Simulation summary

With r²SCAN, we obtain for TlTbP<sub>2</sub>Se<sub>6</sub> [P2<sub>1</sub>] (remark: signs depend on the cell's orientation) a second-harmonic coefficient (d22) of 39.5 pm/V, a second-harmonic coefficient (d23) of 11.0 pm/V, a second-harmonic coefficient (d16) of 3.69 pm/V and a second-harmonic coefficient (d14) of -1.97 pm/V.
Calculations on CaSn3S4 [Pm] with r²SCAN (remark: signs depend on the cell's orientation) yield a second-harmonic coefficient (d33) of 334 pm/V, a second-harmonic coefficient (d11) of -131 pm/V, a second-harmonic coefficient (d31) of -98.1 pm/V, a second-harmonic coefficient (d32) of -87.8 pm/V, a second-harmonic coefficient (d13) of 56.2 pm/V and a second-harmonic coefficient (d12) of 34.0 pm/V.
Calculations on silver tetrathiophosphate [P-43n] with r²SCAN (remark: signs depend on the cell's orientation) yield a second-harmonic coefficient (d14) of 15.9 pm/V.
Calculations on Ga<sub>3</sub>AlN<sub>4</sub> [Pm] with r²SCAN (remark: signs depend on the cell's orientation) yield a second-harmonic coefficient (d11) of 1.76 pm/V, a second-harmonic coefficient (d13) of -1.44 pm/V, a second-harmonic coefficient (d12) of -1.37 pm/V, a second-harmonic coefficient (d33) of -0.80 pm/V, a second-harmonic coefficient (d32) of 0.79 pm/V and a second-harmonic coefficient (d31) of -0.08 pm/V.
Calculations on YSc(AsO<sub>4</sub>)<sub>2</sub> [I-4m2] with r²SCAN (remark: signs depend on the cell's orientation) yield a second-harmonic coefficient (d31) of -1.23 pm/V.
Calculations on Ba<sub>2</sub>As<sub>6</sub>O<sub>11</sub> [P1] with r²SCAN (remark: signs depend on the cell's orientation) yield a second-harmonic coefficient (d22) of 1.42 pm/V, a second-harmonic coefficient (d32) of 1.39 pm/V, a second-harmonic coefficient (d23) of 0.81 pm/V, a second-harmonic coefficient (d11) of -0.81 pm/V, a second-harmonic coefficient (d13) of -0.38 pm/V and a second-harmonic coefficient (d33) of 0.37 pm/V.
Calculations on Al<sub>4</sub>B<sub>6</sub>O<sub>15</sub> [R3] with r²SCAN (remark: signs depend on the cell's orientation) yield a second-harmonic coefficient (d33) of 1.20 pm/V, a second-harmonic coefficient (d31) of -0.74 pm/V, a second-harmonic coefficient (d11) of -0.52 pm/V and a second-harmonic coefficient (d22) of 0.01 pm/V.
With r²SCAN, we obtain for BeHgTe2 [Pmc21, no. 26] (remark: signs depend on the cell's orientation) a second-harmonic coefficient (d33) of 113 pm/V, a second-harmonic coefficient (d32) of -58.9 pm/V and a second-harmonic coefficient (d31) of -39.7 pm/V.
With r²SCAN, we obtain for SrZnF<sub>4</sub> [Cmc2<sub>1</sub>] (remark: signs depend on the cell's orientation) a second-harmonic coefficient (d32) of -0.10 pm/V, a second-harmonic coefficient (d33) of 0.09 pm/V and a second-harmonic coefficient (d31) of 0.01 pm/V.
With r²SCAN, we obtain for InGa<sub>7</sub>N<sub>8</sub> [Cm] (remark: signs depend on the cell's orientation) a second-harmonic coefficient (d11) of 3.04 pm/V, a second-harmonic coefficient (d13) of -1.76 pm/V, a second-harmonic coefficient (d12) of -1.71 pm/V, a second-harmonic coefficient (d32) of -1.60 pm/V, a second-harmonic coefficient (d33) of 1.55 pm/V and a second-harmonic coefficient (d31) of -0.11 pm/V.
With r²SCAN, we obtain for AgCd<sub>2</sub>GaTe<sub>4</sub> [I-42m] (remark: signs depend on the cell's orientation) a second-harmonic coefficient (d14) of -102 pm/V.
With r²SCAN, we obtain for stillwellite-type LaSiBO<sub>5</sub> [P3<sub>1</sub>] (remark: signs depend on the cell's orientation) a second-harmonic coefficient (d11) of 0.74 pm/V, a second-harmonic coefficient (d33) of -0.64 pm/V, a second-harmonic coefficient (d31) of 0.35 pm/V and a second-harmonic coefficient (d22) of 0.30 pm/V.
Calculations on SrScPO [Pmc2<sub>1</sub>] with r²SCAN (remark: signs depend on the cell's orientation) yield a second-harmonic coefficient (d33) of -28.0 pm/V, a second-harmonic coefficient (d32) of -5.12 pm/V and a second-harmonic coefficient (d31) of 0.09 pm/V.
With r²SCAN, we obtain for BaSr3Ti4O12 [I4mm] (remark: signs depend on the cell's orientation) a second-harmonic coefficient (d33) of 13.3 pm/V and a second-harmonic coefficient (d31) of 6.52 pm/V.
Calculations on Ag2BeSnS4 [I-42m] with r²SCAN (remark: signs depend on the cell's orientation) yield a second-harmonic coefficient (d14) of -11.4 pm/V.
With r²SCAN, we obtain for Ag2BiAlS4 [Pmn21] (remark: signs depend on the cell's orientation) a second-harmonic coefficient (d33) of 26.4 pm/V, a second-harmonic coefficient (d31) of -22.7 pm/V and a second-harmonic coefficient (d32) of -11.2 pm/V.
Calculations on Cd<sub>3</sub>BeSe<sub>4</sub> [P-43m] with r²SCAN (remark: signs depend on the cell's orientation) yield a second-harmonic coefficient (d14) of 19.0 pm/V.
Calculations on Na(N<sub>2</sub>H<sub>4</sub>)<sub>2</sub>(BH<sub>4</sub>) [Cc] with r²SCAN (remark: signs depend on the cell's orientation) yield a second-harmonic coefficient (d11) of -0.16 pm/V, a second-harmonic coefficient (d12) of 0.14 pm/V, a second-harmonic coefficient (d13) of -0.09 pm/V, a second-harmonic coefficient (d31) of 0.08 pm/V, a second-harmonic coefficient (d33) of -0.08 pm/V and a second-harmonic coefficient (d32) of -0.07 pm/V.
With r²SCAN, we obtain for scandium zirconate [P1] (remark: signs depend on the cell's orientation) a second-harmonic coefficient (d22) of -0.44 pm/V, a second-harmonic coefficient (d23) of 0.37 pm/V, a second-harmonic coefficient (d11) of -0.27 pm/V, a second-harmonic coefficient (d16) of 0.09 pm/V, a second-harmonic coefficient (d31) of 0.09 pm/V and a second-harmonic coefficient (d13) of -0.06 pm/V.
With r²SCAN, we obtain for BaYMgNbO<sub>6</sub> [P1] (remark: signs depend on the cell's orientation) a second-harmonic coefficient (d12) of -3.49 pm/V, a second-harmonic coefficient (d11) of 2.58 pm/V, a second-harmonic coefficient (d22) of -2.03 pm/V, a second-harmonic coefficient (d23) of 1.85 pm/V, a second-harmonic coefficient (d13) of 1.44 pm/V and a second-harmonic coefficient (d31) of -1.34 pm/V.
With r²SCAN, we obtain for K2TiF6 [P63mc] (remark: signs depend on the cell's orientation) a second-harmonic coefficient (d31) of 0.08 pm/V and a second-harmonic coefficient (d33) of 0.00 pm/V.
Calculations on Ag<sub>3</sub>NbSe<sub>2</sub>S<sub>2</sub> [Cmm2] with r²SCAN (remark: signs depend on the cell's orientation) yield a second-harmonic coefficient (d33) of -6.07 pm/V, a second-harmonic coefficient (d31) of 4.58 pm/V and a second-harmonic coefficient (d32) of -3.16 pm/V.
Calculations on Se [C2221] with r²SCAN (remark: signs depend on the cell's orientation) yield a second-harmonic coefficient (d14) of 39.9 pm/V.
Calculations on Zn3GaB6PO12 [R3m] with r²SCAN (remark: signs depend on the cell's orientation) yield a second-harmonic coefficient (d22) of 0.68 pm/V, a second-harmonic coefficient (d31) of -0.48 pm/V and a second-harmonic coefficient (d33) of 0.25 pm/V.
Calculations on sodium metagermanate [Cmc2<sub>1</sub>] with r²SCAN (remark: signs depend on the cell's orientation) yield a second-harmonic coefficient (d31) of 0.24 pm/V, a second-harmonic coefficient (d32) of 0.06 pm/V and a second-harmonic coefficient (d33) of 0.05 pm/V.
Calculations on Cu2ZnTiS4 [I-42m] with r²SCAN (remark: signs depend on the cell's orientation) yield a second-harmonic coefficient (d14) of -65.8 pm/V.
With r²SCAN, we obtain for LaGeSbO<sub>6</sub> [P312] (remark: signs depend on the cell's orientation) a second-harmonic coefficient (d22) of -1.01 pm/V.
With r²SCAN, we obtain for MgZnTe2 [Pmn21] (remark: signs depend on the cell's orientation) a second-harmonic coefficient (d31) of -27.6 pm/V, a second-harmonic coefficient (d32) of 24.3 pm/V and a second-harmonic coefficient (d33) of -1.21 pm/V.
With r²SCAN, we obtain for Cu<sub>3</sub>TaTeS<sub>3</sub> [R3m] (remark: signs depend on the cell's orientation) a second-harmonic coefficient (d33) of 13.2 pm/V, a second-harmonic coefficient (d31) of -12.2 pm/V and a second-harmonic coefficient (d22) of -1.21 pm/V.
Calculations on KBi2CuS4 [Cmc21] with r²SCAN (remark: signs depend on the cell's orientation) yield a second-harmonic coefficient (d33) of -118 pm/V, a second-harmonic coefficient (d32) of -7.81 pm/V and a second-harmonic coefficient (d31) of 5.91 pm/V.
With r²SCAN, we obtain for cobalt arsenic sulfide [P2<sub>1</sub>3] (remark: signs depend on the cell's orientation) a second-harmonic coefficient (d14) of -11.0 pm/V.
With r²SCAN, we obtain for monoclinic BIT (remark: signs depend on the cell's orientation) a second-harmonic coefficient (d33) of 15.7 pm/V, a second-harmonic coefficient (d31) of 3.03 pm/V, a second-harmonic coefficient (d13) of -1.26 pm/V, a second-harmonic coefficient (d11) of -1.26 pm/V, a second-harmonic coefficient (d12) of 0.85 pm/V and a second-harmonic coefficient (d32) of 0.20 pm/V.